{"compound": "Ir", "space_group": "Fm-3m", "system": "randomly placed Ti atoms on Ir sites, 5.8 per 100 lattice sites", "method": "DFT-PBEsol", "typical distance from Ti to the nearest Ti [Å]": 3.47, "typical distance from Ti to the nearest Ir [Å]": 2.65, "typical distance from Ir to the nearest Ir [Å]": 2.69}